DFT results

Formula; Space group; Case; Theory; Result
FeIn5Ru4; P4/mmm, #123; -; SevenNet-l3i5 (machine-learned potential); lowest optical-branch frequency at the BZ center (negative for an imaginary mode) 39.45 cm⁻¹
Cd2Hg4S3Se3; P1, #1; (010) plane strained biaxially by +2%, remaining dimensions unchanged; DFT (r2SCAN); "strain energy 7.581 meV/atom; mean in-plane stress σ∥ (positive = tensile) 2.214 GPa"